Calculated properties

compound  space group  case  expt.  method  result
ZrS2  R-3m  -3% biaxial strain in the (0001) plane  unstrained ZrS2 (1T, P-3m1): band gap 1.68 eV  HSE06+D3(BJ)  theoretical bandgap 1.27 eV
WRu3Co2  P-6m2  -  -  r2SCAN+rVV10  cell volume per atom 13.1 Å^3/atom